## low-density amorphous structure of InGaZnO4 at 5.24 grams per cubic centimetre, O atom (neighbours Ga at 1.85 Å (which has 4 O), Ga at 1.99 Å (5 O), In at 2.23 Å (6 O), In at 2.47 Å (5 O); 3.33 Å from the defect) at an O vacancy (charge +2; the missing O was bonded to 2 Ga and 1 Zn; nearest metals Zn at 2.3 Å, Ga at 2.5 Å, Ga at 2.7 Å, In at 3.3 Å and Ga at 3.8 Å)
LAK on r²SCAN geometries results
remark: such values missed their lab check; a learned potential made the glass; includes a lasting rearrangement of the glass
¹⁷O quadrupolar coupling constant C_Q: -2.62 MHz
EFG asymmetry parameter η: 0.54

## amorphous In-Ga-Zn oxide (In:Ga:Zn = 1:1:2), O atom (bonded to 2 In and 2 Zn at 1.94 to 2.30 Å), defect-free, quenched sample 3
HSE06 on r²SCAN geometries results
remark: such values missed their lab check; a learned potential made the glass
¹⁷O quadrupolar coupling constant C_Q: -2.42 MHz

## amorphous mixed oxide of indium, gallium and zinc in the atomic proportions 1:2:1, O atom (bonded to 1 In and 2 Ga; 3.94 Å from the defect) at an O vacancy (charge +2; the missing O was bonded to 1 Ga and 3 Zn; nearest metals Zn at 2.2 Å, Zn at 2.4 Å, Ga at 2.7 Å, Zn at 2.9 Å and In at 3.5 Å)
DFT (r2SCAN) results
remark: such values missed their lab check; a learned potential made the glass
¹⁷O quadrupolar coupling constant C_Q: 4.32 MHz
EFG asymmetry parameter η: 0.36